Computed values

Q: What does WC give for CsKS (F-43m) (remark: doubtful)?
A: The direction-averaged hole mass mh (harmonic mean) is 2.351 mₑ.

Q: What does DFT-PBEsol give for Ba3ZnO4 (Cmmm, orthorhombic)?
A: The direction-averaged hole mass mh (harmonic mean) is 0.820 mₑ and the highest zone-center phonon frequency of the computed cell is 455.6 cm^-1.

Q: What does DFT-PBEsol give for MgSiP2O8 (C2/m, monoclinic)?
A: The direction-averaged hole mass mh (harmonic mean) is 1.712 mₑ, the shear modulus (VRH average) is 79.43 GPa, the aggregate Young's modulus Y (VRH) is 188.1 GPa, the Voigt-Reuss-Hill Poisson ratio ν_VRH is 0.184 and the longitudinal acoustic velocity (polycrystalline average) is 7.844 km/s.

Task: estimate the HSEsol+SOC result for Ga4NAs2Sb (I-4) (remark: doubtful: the gap is so narrow that the bands may be inverted).
Answer: direction-averaged hole mass mh (harmonic mean) 0.107 mₑ

Q: What does DFT-r2SCAN give for Cd2Zn3S3Te2 (Cm, monoclinic)?
A: The direction-averaged hole mass mh (harmonic mean) is 0.463 mₑ.

Task: estimate the SCAN result for CsNaSe (P-6m2).
Answer: direction-averaged hole mass mh (harmonic mean) 0.801 mₑ

Task: estimate the N12 result for RhGaBr6 (C2) (remark: doubtful).
Answer: direction-averaged hole mass mh (harmonic mean) 2.264 mₑ

Q: What does GAM give for BaInO6I (P312, trigonal) (remark: doubtful)?
A: The direction-averaged hole mass mh (harmonic mean) is 5.425 mₑ.

Task: estimate the mTASK result for RaMgBiH (P3m1, trigonal).
Answer: direction-averaged hole mass mh (harmonic mean) 0.398 mₑ

Task: estimate the optB88-vdW result for CsRb2TaSe4 (I-42m, tetragonal).
Answer: direction-averaged hole mass mh (harmonic mean) 1.220 mₑ

Task: estimate the PBEsol+D3(BJ) result for AlGa3S2Se4 (Cm, monoclinic).
Answer: direction-averaged hole mass mh (harmonic mean) 0.442 mₑ

Task: estimate the DFT (LDA) result for barium thioaluminate (BaAl2S4) (Ama2, orthorhombic) (remark: doubtful).
Answer: direction-averaged hole mass mh (harmonic mean) 1.189 mₑ